First-principles data

compound & symmetry & method & remark & result \\
\hline
Sc5Sb4S & I4/mmm, no. 139 & PET-MAD-S 1.6 (machine-learned potential) & - & C44 22.75 GPa; Poisson's ratio from the Hill-averaged bulk and shear moduli 0.276; longitudinal sound velocity vl (polycrystalline) 4.743 km/s; polycrystalline shear wave velocity 2.637 km/s; Debye temperature from elastic wave velocities 302.7 K \\
Mg2Pt4Pd2B & I4/mmm & PET-OMAD-S (machine-learned potential) & - & C44 51.42 GPa; Poisson's ratio from the Hill-averaged bulk and shear moduli 0.347; longitudinal sound velocity vl (polycrystalline) 4.287 km/s; polycrystalline shear wave velocity 2.074 km/s; Debye temperature from elastic wave velocities 285.0 K \\
YGaSe2 & R-3m & PET-OMat-S (machine-learned potential) & - & C44 27.00 GPa; Poisson's ratio from the Hill-averaged bulk and shear moduli 0.236; longitudinal sound velocity vl (polycrystalline) 3.783 km/s; polycrystalline shear wave velocity 2.224 km/s; Debye temperature from elastic wave velocities 245.0 K \\
Pt4Rh4V & I4/mmm, no. 139 & PET-OMat-S (machine-learned potential) & - & C44 153.8 GPa; Poisson's ratio from the Hill-averaged bulk and shear moduli 0.287; longitudinal sound velocity vl (polycrystalline) 5.094 km/s; polycrystalline shear wave velocity 2.786 km/s; Debye temperature from elastic wave velocities 378.7 K \\
Zr8Cu & I4/mmm & PET-MAD-S 1.6 (machine-learned potential) & doubtful: it relaxed to a cell whose proportions differ from the given one's by over 8% & C44 34.98 GPa; Poisson's ratio from the Hill-averaged bulk and shear moduli 0.375; longitudinal sound velocity vl (polycrystalline) 4.059 km/s; polycrystalline shear wave velocity 1.815 km/s; Debye temperature from elastic wave velocities 218.5 K \\
AlCrTi4C2 & P-6m2, no. 187 & MACE-MPA-0 (machine-learned potential) & - & C44 55.18 GPa; Poisson's ratio from the Hill-averaged bulk and shear moduli 0.294; longitudinal sound velocity vl (polycrystalline) 7.191 km/s; polycrystalline shear wave velocity 3.884 km/s; Debye temperature from elastic wave velocities 539.6 K \\
Co2NbTi3 & P4/mmm, no. 123 & MACE-MPA-0 (machine-learned potential) & - & C44 48.55 GPa; Poisson's ratio from the Hill-averaged bulk and shear moduli 0.415; longitudinal sound velocity vl (polycrystalline) 5.373 km/s; polycrystalline shear wave velocity 2.045 km/s; Debye temperature from elastic wave velocities 282.2 K \\
Ga7Zn2Ca2Sr & R-3m, no. 166 & PET-OMat-S (machine-learned potential) & - & C44 23.42 GPa; maximum zone-centre vibrational frequency of the computational cell 211.4 cm-1; alloy formation enthalpy from the R-3m parent compounds SrCa2Zn9 and SrCa2Ga9 -35.57 meV/atom; Poisson's ratio from the Hill-averaged bulk and shear moduli 0.241; longitudinal sound velocity vl (polycrystalline) 3.981 km/s; polycrystalline shear wave velocity 2.325 km/s \\
TiTaNb2N4 & P4mm & PET-OMat-S (machine-learned potential) & - & C44 71.06 GPa; Poisson's ratio from the Hill-averaged bulk and shear moduli 0.318; longitudinal sound velocity vl (polycrystalline) 7.040 km/s; polycrystalline shear wave velocity 3.636 km/s; Debye temperature from elastic wave velocities 550.5 K \\
Mg5Se4Te & I-4m2, no. 119 & PET-MAD-S 1.6 (machine-learned potential) & - & C44 24.64 GPa; Poisson's ratio from the Hill-averaged bulk and shear moduli 0.332; longitudinal sound velocity vl (polycrystalline) 4.471 km/s; polycrystalline shear wave velocity 2.243 km/s; Debye temperature from elastic wave velocities 247.4 K \\
BaMgAg & P4/nmm & SevenNet-l3i5 (machine-learned potential) & - & C44 9.74 GPa; Poisson's ratio from the Hill-averaged bulk and shear moduli 0.327; longitudinal sound velocity vl (polycrystalline) 2.579 km/s; polycrystalline shear wave velocity 1.309 km/s; Debye temperature from elastic wave velocities 137.7 K \\
Al3Ga2As3Sb2 & I-4m2, no. 119 & PET-MAD-S 1.6 (machine-learned potential) & - & C44 45.24 GPa; Poisson's ratio from the Hill-averaged bulk and shear moduli 0.253; calculated Vickers hardness (empirical relation) 5.284 GPa; longitudinal sound velocity vl (polycrystalline) 4.852 km/s; polycrystalline shear wave velocity 2.789 km/s; Debye temperature from elastic wave velocities 313.7 K \\
RhAuO2 & P6_3/mmc, no. 194 & MACE-MPA-0 (machine-learned potential) & - & C44 38.81 GPa; Poisson's ratio from the Hill-averaged bulk and shear moduli 0.356; longitudinal sound velocity vl (polycrystalline) 4.377 km/s; polycrystalline shear wave velocity 2.070 km/s; Debye temperature from elastic wave velocities 294.2 K \\
Cu2NiMg4 & R-3m, no. 166 & SevenNet-l3i5 (machine-learned potential) & - & C44 19.28 GPa; Poisson's ratio from the Hill-averaged bulk and shear moduli 0.356; longitudinal sound velocity vl (polycrystalline) 4.699 km/s; polycrystalline shear wave velocity 2.222 km/s; Debye temperature from elastic wave velocities 288.9 K \\
Pt4CoFe3 & P4/mmm, no. 123 & PET-OMat-S (machine-learned potential) & - & C44 107.4 GPa; Poisson's ratio from the Hill-averaged bulk and shear moduli 0.289; longitudinal sound velocity vl (polycrystalline) 4.439 km/s; polycrystalline shear wave velocity 2.417 km/s; Debye temperature from elastic wave velocities 334.3 K \\
Al2YCaSi2 & C2/m, no. 12 & SevenNet-0 (machine-learned potential) & - & C44 23.01 GPa; Poisson's ratio from the Hill-averaged bulk and shear moduli 0.314; longitudinal sound velocity vl (polycrystalline) 5.341 km/s; polycrystalline shear wave velocity 2.782 km/s; Debye temperature from elastic wave velocities 334.3 K \\